DFT results

DFT (r2SCAN) predicts that BaCaHf₂O₆ in P4/mmm has an electron band mass of 0.50 m_0.

DFT-PBE gives InGaO3 in Cm (+3% biaxial strain in the (100) plane, other dimensions held) an electron band mass of 0.14 m_0.

DFT-PBEsol gives Sc2InN3 in Immm (-3% uniaxial strain along [010]) an electron band mass of 0.41 m_0.

r2SCAN+D3(BJ)-ATM gives Hf₂ZrSn₃N₈ in P1 an electron band mass of 0.29 m_0.

DFT (LDA) gives alpha-mercury sulfide ((0001) biaxial strain, ε = -1%) an electron band mass of 0.70 m_0. In the lab, unstrained HgS (β, F-43m) shows an electron mass of 0.028 m_e.

DFT (r2SCAN) gives Mg₂CdWO₆ in Imm2 an electron band mass of 0.57 m_0.

vdW-DF-cx predicts that SnSi₂O₆ in C2 has an electron band mass of 0.66 m_0.

DFT-PBEsol predicts that ZrSi₅N₈ in I4̄ has an electron band mass of 1.01 m_0.

AM05 predicts that Sn₂GeSiO₈ in Cmm2 has an electron band mass of 0.20 m_0.

DFT-PBEsol gives InAl₇N₈ in P4/mmm ((001) biaxial strain, ε = +1%) an electron band mass of 0.47 m_0.

DFT-PBEsol predicts that Ag₂AlGaS₄ in I4̄ has an electron band mass of 0.18 m_0.

DFT-PBEsol predicts that BaSrZr₂O₆ in Pmm2 (uniaxially strained by -3% along [100], zero transverse strain) has an electron band mass of 0.61 m_0.

DFT (LDA) predicts that titanium dioxide (TiO₂) in P6₂22 has an electron band mass of 1.13 m_0. Measurements on TiO2 (anatase, I41/amd) find an electron mass of 1 m_e (single crystal).

DFT (LDA) gives Sn2SSe3 in P-3m1 (+1% biaxial strain in the (0001) plane) an electron band mass of 0.32 m_0.

DFT-PBE predicts that InGa₂AlO₆ in Cm (under biaxial strain of +2% in the (010) plane, other dimensions fixed) has an electron band mass of 0.24 m_0.

DFT-PBE gives La4Y2O9 in R3 (-1% biaxial strain in the (0001) plane) an electron band mass of 1.20 m_0.